Computed values

Within DFT-HSE06, Cu4Zn2SiGeSe6Te2 in Pm (remark: doubtful: it includes the strain energy of another functional's geometry) is found to have an enthalpy of mixing ΔH_mix from the Cm end members Cu2ZnSiSe3Te and Cu2ZnGeSe3Te of 0.636 meV atom⁻¹.